When ZnAs (space group Pbca) is calculated with perturbation theory (r²SCAN), the ε∞ (AMSET input) is 16.4.